Simulation summary

According to HSE06 on r2SCAN geometries, a Zn atom (bonded to 3 O; to 4 O without the defect; 2.35 Å from the defect) at an O vacancy holding one H (charge +1; as H on metal; the missing O was bonded to 2 In, 1 Ga and 1 Zn; nearest metals Ga at 1.8 Å, In at 2.2 Å, In at 2.3 Å, Zn at 2.4 Å and In at 3.6 Å) in amorphous InGaZnO4 (cooled at 270 K/ps) (remark: such values missed their lab check; a learned potential made the glass) has a quadrupole coupling C_Q of ⁶⁷Zn of 47.6 MHz.
At the DFT (r2SCAN) level, an O atom (bonded to 2 In and 2 Zn at 1.96 to 2.46 Å) in amorphous In-Zn oxide (In:Zn = 1:2) (defect-free, quenched sample 2) (remark: such values missed their lab check; a learned potential made the glass) shows a quadrupole coupling C_Q of ¹⁷O of 3.44 MHz and a field-gradient asymmetry η of 0.70.
According to a collision-limit estimate on PBE0-D3(BJ), the gas-phase reaction Zr(OEt)4 → Zr(OEt)3 + OEt (remark: not checked against measurements) has a log10 of an upper bound on the high-pressure rate constant in s⁻¹ (200 °C) of -28.3, a log10 of an upper bound on the high-pressure rate constant in s⁻¹ (300 °C) of -19.5 and a log10 of an upper bound on the high-pressure rate constant in s⁻¹ (400 °C) of -13.4.
At the r2SCAN ΔSCF on HSE06 geometries level, an O atom (bonded to 1 Si at 1.65 Å and 2 Hf at 2.20 to 2.22 Å; 0.4 Å into the amorphous SiO2 from the interface) in a stack of amorphous HfO2 on amorphous SiO2 (model 2) (remark: atoms' shifts narrowly missed their lab check; one small model of the interface; includes this model's interface dipole) shows a core-level O 1s binding-energy shift (relative to the mean line inside the amorphous HfO2) of 0.83 eV.
According to DFT (r2SCAN), the (110) antiphase boundary in GaSb (space group F-43m) (at a hole carrier density nh of 2×10^20 cm^-3) has an expansion normal to the fault of 0.016 Å.
According to HSE06 on r2SCAN geometries, an O atom (bonded to 2 In and 1 Ga at 1.86 to 2.08 Å) in a-InGaZnO (In:Ga:Zn = 3:1:1) (quenched sample no. 1, free of defects) (remark: such values missed their lab check; a learned potential made the glass) has a quadrupole coupling C_Q of ¹⁷O of 5.70 MHz.
According to LDA on r2SCAN+rVV10 geometries, tetragonal PbTiO3 with Nb replacing Ti at the 180° domain wall on (100) (a and b constrained to SrTiO3 substrate values, total defect charge q = +1, defect at x, y, z = (0.5, 0.5, 0.5) in the non-polar parent phase cell, one per 145 Å² of wall area, no bowing or kinks during wall motion) (remark: not checked against measurements; uncorrected for its images' field, which can attract the wall; may not be converged with the cell's length) has a barrier for the wall to step through the defect (easier direction) of 0.790 eV, a barrier for the wall to step through the defect (harder direction) of 0.791 eV, a highest overall climb for the wall to pass the defect (easier direction) of 0.880 eV and a highest overall climb for the wall to pass the defect (harder direction) of 0.882 eV.
At the ωB97X-D3(BJ) level, gaseous Ga(NEtMe)3⁻ (doublet, anion of: tris(ethylmethylamido)gallium) shows a shortest Ga-N distance (center to ligand) of 1.925 Å, a longest Ga-N distance (center to ligand) of 1.949 Å, a smallest N-Ga-N angle of 106 degrees and a largest N-Ga-N angle of 109 degrees.
At the DFT (r2SCAN) level, the (100) 180° DW in the tetragonal phase of BaTiO3 (under -1% biaxial strain in the plane normal to the polar axis) (remark: not checked against measurements) shows a wall energy of 18.6 mJ/m², a barrier for the whole wall to move one step of 98.2 mJ/m² and a change in polarization across the wall of 91.2 μC/cm².
At the harmonic transition-state theory on RPBE//rev-vdW-DF2 level, the reaction AlH2(EtCp)* → AlH2* + (EtCp)* on Al/Ir-terminated IrAl(110) (remark: a bond is so stretched that an adsorbate may be little more than its pieces; the path may rise further; only an estimate, as no saddle converged) shows a log10 of the backward rate constant in s⁻¹ (300 °C, per site at unit coverages) of 7.6.
At the rev-vdW-DF2 level, the reaction BH2Cl* → BH2* + Cl* on Ru(0001) (remark: not checked against measurements) shows a reaction energy (each species adsorbed separately) of -0.46 eV.
According to r2SCAN+rVV10//rev-vdW-DF2, the loss of one Cl atom from adsorbed MoCl5 to the Mo(110) surface, leaving MoCl4* and Cl*, at a chlorine precoverage of 5.3 atoms per nm² (1.12 nm² of surface per periodic cell) (remark: the same calculation in rev-vdW-DF2 missed its lab check on clean surfaces' barriers; the layer rearranges into a higher form than its reference, and a lower one may exist; the barrier may be too low, as DFT didn't follow the whole path; the clean surface's value is doubtful) has an energy of the transition state less that on the clean surface, both relative to the gas of 2.14 eV.
At the rev-vdW-DF2//r2SCAN+rVV10 level, the reaction MoF6 → MoF5* + F* at a full inhibitor layer of 3-hexyne (bound by hexyne → C6H9* + ½ H2; 3.4 per nm²), less one molecule per cell, on pristine W(110) (cell footprint 1.48 nm²) (remark: not checked against measurements; an unconfirmed saddle) shows a transition-state energy (relative to the separated reactants) of -2.45 eV, an activation barrier (from the adsorbed state) of 0.13 eV and a shift of the transition-state energy by the inhibitor (inhibited less uninhibited surface, each at its best site) of 0.16 eV.
According to r2SCAN+rVV10, SiH4 adsorbed on pristine Cu(111) (cell footprint 0.88 nm²) has a shortest distance from the molecule's Si to the surface's Cu of 2.35 Å, a shortest distance from the molecule's H to the surface's Cu of 1.61 Å, an elongation of the molecule's most stretched Si-H bond on adsorption of 14 % and a net Bader charge of the adsorbed molecule of -0.09 e.
According to PBE0-D3(BJ)//ωB97X-D3(BJ), the gas-phase ion-pair formation e⁻ + BMeCl → BCl⁻ + CH3⁺ + e⁻ (remark: not checked against measurements) has a thermochemical threshold energy at 0 K of 12.91 eV.
According to transition-state theory on r2SCAN+rVV10, the ligand transfer F* + HCl → Cl* + HF, which hands Cl to the added Hf atom (originally bonded to 6 F) on HfF4(100) plus one HfF4 unit (simulation cell with a 1.52 nm² cross-section parallel to the surface) (remark: this method missed its lab check on barriers; the products lie above the transition state) has a log10 of the rate of crossing the barrier in s⁻¹ (from the gas at 1 Torr, per free site, 150 °C) of 4.5, a log10 of the rate of crossing the barrier in s⁻¹ (from the gas at 1 Torr, per free site, 250 °C) of 4.1, a log10 of the rate of crossing the barrier in s⁻¹ (from the gas at 1 Torr, per free site, 350 °C) of 3.8, a log10 of the rate constant of crossing the barrier in s⁻¹ (from the adsorbed state, 150 °C) of 8.5, a log10 of the rate constant of crossing the barrier in s⁻¹ (from the adsorbed state, 250 °C) of 9.4 and a log10 of the rate constant of crossing the barrier in s⁻¹ (from the adsorbed state, 350 °C) of 10.0.
According to ωB97M-V//r2SCAN+rVV10, the reaction C3H9Si* + H2 → C3H10Si + H* at a full inhibitor layer of (dimethylamino)trimethylsilane (bound by SiMe3(NMe2) + H* → SiC3H9* + C2H7N; 3.4 per nm²) on amorphous TiO2 surface bearing 4.1 OH groups per nm² (cell footprint 1.46 nm²) (remark: r2SCAN+rVV10 missed its lab check on layers' densities and losses; one patch of a glass that a learned potential made) has an activation barrier (from the adsorbed state) of 2.31 eV, a transition-state energy (relative to the separated reactants) of 2.18 eV, a reaction energy (from the separated reactants to the adsorbed products) of 0.73 eV, a reaction energy (from the separated reactants to the separated products) of 1.15 eV and a desorption energy of the gaseous product of 0.42 eV.
At the ωB97X-D3(BJ) level, gaseous SnOI⁻ (singlet, anion of: iodooxotin) shows a harmonic wavenumber (mode 1 of 3 in ascending order) of 114 cm-1, a harmonic wavenumber (mode 2 of 3 in ascending order) of 165 cm-1 and a harmonic wavenumber (mode 3 of 3 in ascending order) of 814 cm-1.
At the PBE0-D3(BJ)//ωB97X-D3(BJ) level, the product complex of the gas-phase ligand exchange BCl3 + AlH3 → BHCl2 + AlH2Cl (singlet) (remark: not checked against measurements) shows an enthalpy at 298 K relative to the separated reactants of -201.8 kJ/mol.
At the r2SCAN-D4//ωB97X-D3(BJ) level, the gas-phase dissociative ionization e⁻ + Fe(OH)(Me-amd) → Fe(OH)⁺ + Me-amd + 2 e⁻ (Me-amd: N,N'-dimethylacetamidinato) (remark: not checked against measurements) shows a thermochemical threshold energy at 0 K of 11.58 eV.
At the rev-vdW-DF2//r2SCAN+rVV10 level, the reaction F* + H* → HF(g) (recombinative desorption) at two neighbouring atoms of a step's edge (C-F and C-H) on otherwise H-covered 4H-SiC(0001) with bilayer steps (2.62 nm² cell) (remark: r2SCAN+rVV10 missed its lab check on barriers; a higher saddle may lie on the way; a spin crossing wasn't calculated; other bonds change too; the surface rearranged as it relaxed) shows an activation barrier of 3.04 eV.
According to r2SCAN-D4//ωB97X-D3(BJ), the gas-phase dissociative electron attachment e⁻ + ZrCpF → ZrCp⁻ + F (remark: not checked against measurements) has a thermochemical threshold energy at 0 K of 6.22 eV.
According to r2SCAN on r2SCAN+rVV10 geometries, a surface Ni atom (bonded to 6 Al and 4 Ni, and to W of the adsorbate; 0.2 Å below the adsorbate-free surface's top heavy atom) beside reacted WF6 (split into F5W (on Al and Ni) and F (on Al)) on bare NiAl(110) (coverage 1.08 per nm²) (remark: other products may be lower) has a Bader charge of Ni (ground state) of -1.73 e and a Bader charge of Ni (with the core hole, counting its charge) of -1.08 e.
At the HSE06+rVV10 on r2SCAN+rVV10 geometries level, single Mo atom on freestanding 1H-phase WS2 monolayer with both S atoms removed from each of two neighbouring columns (remark: not checked against measurements; leaving the opening costs more) shows a barrier to pass through the sheet from where it lands of 2.09 eV and a barrier to pass through the sheet from its deepest site of 2.10 eV.
At the PBEsol ΔSCF on r2SCAN+rVV10 geometries level, a Cl atom (in Cl4Ta; bonded to Ta; accepting an H bond from O; one of 4 alike) of the adsorbed product of the step O-H* + TaCl5 → O-TaCl4* + HCl on surface-hydroxylated (0001) α-Al2O3 (areal density of bridging OH = 15.3 nm⁻²) (areal coverage of 0.73 per square nanometer) (remark: its lab check passed, but had no case like this; the product may have lower forms) shows a core-level Cl 2p3/2 binding energy (from the vacuum level of the adsorbate-free surface, calibrated to one measured line) of 202.49 eV.
According to r2SCAN + Landauer transport, C at the Σ11 (113)[1-10] symmetric tilt grain boundary in fcc Rh (interstitial, 8.35 solute atoms per nm²) (remark: this method missed its lab check on pure metals' clean boundaries) has a specific resistance added to the clean boundary's of 0.235 fΩ m², a specific resistance of 0.430 fΩ m², a mean electron reflection probability of 50.3 % and a Landauer conductance per area of 1.170 ×10¹⁵ S/m².
According to transition-state theory on r2SCAN+rVV10, the reaction N-H* + Ru(C6H6)(chd) → N-Ru(chd)(C6H6·H)* (Ru(C6H6)(chd) = (benzene)(1,3-cyclohexadiene)ruthenium) on NH2/NH3-terminated AlN(0001), with NH2 on 3/4 and NH3 on 1/4 of the topmost Al atoms (surface cell area 1.00 nm², p = 10 Pa) (remark: this method missed its lab check on sticking probabilities; a higher saddle may lie on the way; a lower path may exist; the polar slab has an unscreened field; the product can fall back, so it assumes a further step that takes 1 s; with estimated vibrations) has a log10 of the net rate per site in s⁻¹, ignoring competing reactions (150 °C) of -40.1, a log10 of the net rate per site in s⁻¹, ignoring competing reactions (250 °C) of -35.3, a log10 of the net rate per site in s⁻¹, ignoring competing reactions (350 °C) of -32.1 and a log10 of the net rate per site in s⁻¹, ignoring competing reactions (450 °C) of -29.7.
At the transition-state theory on RPBE//r2SCAN+rVV10 level, the etch step (*Si)2(*SiH)GeH + HF(g) → (*Si)2GeHF + *SiH2 (HF breaking the Ge-Si dimer bond) on H-terminated Si0.5Ge0.5(100)-(2×1) surface with one H per dimer atom (starting geometry around one Ge atom: Ge-H bond of 1.54 Å, Ge-Si bonds of 2.40, 2.41 and 2.44 Å, in a cell of 1.22 nm²) (remark: r2SCAN+rVV10 missed its lab check on barriers; one random arrangement of the alloy) shows a log10 of the rate of crossing the barrier in s⁻¹ (from the gas at 1 Torr, per free site, 25 °C) of -21.9, a log10 of the rate of crossing the barrier in s⁻¹ (from the gas at 1 Torr, per free site, 250 °C) of -11.0 and a log10 of the rate of crossing the barrier in s⁻¹ (from the gas at 1 Torr, per free site, 600 °C) of -5.1.
According to PBE0-D3(BJ)/SMD//B3LYP-D4, the transformation of CH3C(O)OOH plus GeHF2(GeH3) into CH3COOH plus GeF2(OH)(GeH3) under aqueous conditions (purely implicit solvation in pure water, undissociated molecules at 1 M) (remark: checked against only a few measurements) has a Gibbs energy of reaction at 25 °C of -382.1 kJ/mol.
At the r2SCAN ΔSCF level, the F–vacancy complex (F_O–V_O) in monoclinic HfO2 (charge +1, on the O site with 4 Hf at 2.14 to 2.25 Å and the O site with 3 Hf at 2.04 to 2.14 Å, atom: F with 3 Hf at 2.15 to 2.28 Å and 6 O at 2.48 to 2.77 Å, part of the defect) (remark: such values missed their lab check, which had only other elements) shows a core-level F 1s binding-energy shift (relative to F on O's site at charge +1) of -0.09 eV, an initial-state part of the F 1s shift (relative to F on O's site at charge +1) of -0.03 eV and a final-state (screening) part of the F 1s shift (relative to F on O's site at charge +1) of -0.06 eV.
At the rev-vdW-DF2//r2SCAN+rVV10 level, the reaction La* + F* + HI(g) → LaI* + HF(g) at a top La atom (originally bonded to 9 F) on (0001) facet of LaF3 (simulation cell with a 1.33 nm² cross-section parallel to the surface) (remark: not checked against measurements) shows a reaction energy of the ligand's uptake of -0.05 eV.
According to LAK on r2SCAN geometries, an O atom (bonded to 1 In and 2 Zn at 1.89 to 2.06 Å) in amorphous In-Ga-Zn oxide (In:Ga:Zn = 3:1:2) (defect-free, quenched sample 1) (remark: such values missed their lab check; a learned potential made the glass) has a quadrupole coupling C_Q of ¹⁷O of 4.24 MHz.